DFT results

Formula & System & Method & Remark & C 1s CLS (reference: C bonded to 3 H and Al in AlMe2(OiPr) gas) [eV] \\
\hline
OH-terminated amorphous SiO2 (4.1 OH nm⁻²) & C atom (in CH3; bonded to 3 H, and to Si of the surface) of reacted AlMe2(OiPr) (split into C4H10AlO (on O) and CH3 (on Si)), adsorbed at a surface density of 0.69 × 10¹⁴ per cm² & HSE06 ΔSCF on r2SCAN+rVV10 geometries & not checked against measurements; one small patch, and a learned potential made the glass; the surface is metastable, as it has a lower form; other products may be lower & 0.64 \\